At the r2SCAN+rVV10 level, C16H23NO8 (P1) shows a calculated band gap of 2.7 eV.
According to HSE06 hybrid DFT, thorium selenide (ThSe3) (P21/m) has a calculated band gap of 2.1 eV.
According to HSE06 hybrid DFT, rubidium sodium copper chloride (Rb2NaCu2Cl6) (C2/m) has a calculated band gap of 0.1 eV.
At the r2SCAN+U level, rubidium plutonium molybdenum oxide (RbPuMo2O8) (P-3m1) shows a calculated band gap of 1.5 eV.
According to HSE06 hybrid DFT, sodium manganese indium chloride (NaMnIn2Cl5) (Cmc21) has a calculated band gap of 3.2 eV.
At the HSE06 hybrid DFT level, calcium tin oxide (Ca5Sn3O) (I4/mcm) shows a calculated band gap of 0.0 eV.
According to HSE06 hybrid DFT, Li5CrCl8 (Cmmm) has a calculated band gap of 4.2 eV.
According to HSE06 hybrid DFT, Sc2CS (R-3m) has a calculated band gap of 0.2 eV.
At the HSE06 hybrid DFT level, C11H12O2 (P-1) shows a calculated band gap of 4.1 eV.
At the r2SCAN+rVV10 level, C20H24N4O6 (P-1) shows a calculated band gap of 3.4 eV.
At the r2SCAN meta-GGA level, intermetallic Cu2Au4Zn (I4/mmm) shows a calculated band gap of 0.0 eV.
According to HSE06 hybrid DFT, Sr2YbTaO6 (P21/c) has a calculated band gap of 5.2 eV.